DFT results

## Be-Ti co-doped h-BN-like AlN (8.33% Be, 8.33% Ti of cation sites), constrained to be planar, relaxed lattice parameters and positions (zero stress), one Al40Be4Ti4N48 SQS, no configurational averaging
r²SCAN+rVV10 results
remark: not checked against measurements
lattice constant a: 3.272 Å
c lattice parameter: 4.184 Å

## monoclinic ZrO2 (P21/c), Sr–N defect pair (Sr(Zr)–N(O)), O site (3 × Zr, 2.05–2.16 Å), q = -1
r2SCAN meta-GGA results
remark: such values missed their lab check
oxygen 1s initial-state core-level shift (CLS) in binding energy with respect to the pristine crystal, for the one atom with the lower value among 2 inequivalent types 3.1 Å from the center of the defect: -0.53 eV
initial-state O 1s core-level binding energy shift relative to the pristine crystal for an atom 3.1 Å from the defect center (higher value of 2 inequivalent site types at that distance): -0.43 eV
initial-state O 1s core-level binding energy shift relative to the pristine crystal for an atom 3.5 Å from the defect center: -0.27 eV
initial-state E_B(defective) − E_B(pristine) for O 1s, averaged over 2 atoms 3.9 Å from the defect center: -0.60 eV

## amorphous 2:1:2 indium-gallium-zinc oxide, Zn atom (bonded to 4 O at 1.96 to 2.00 Å), melt-quench model no. 6, without defects
LAK on r²SCAN geometries results
remark: such values missed their lab check; a learned potential made the glass
nuclear quadrupole coupling constant C_Q of ⁶⁷Zn: 12.2 MHz

## cubic Co (Fm-3m), kink in the A step (close-packed, with a square microfacet) on the (111) surface, non-reconstructed (659) vicinal model, 8.6 Å between kinks, 8.1 Å terraces
LDA on rescaled PBEsol geometries results
remark: the same calculation in r2SCAN+rVV10 missed its lab check
energy cost of forming a single kink: 185 meV
average distance between independent, thermally generated kinks as estimated at 25 °C: 170 nm
average distance between independent, thermally generated kinks as estimated at 200 °C: 12 nm
average distance between independent, thermally generated kinks as estimated at 400 °C: 3.2 nm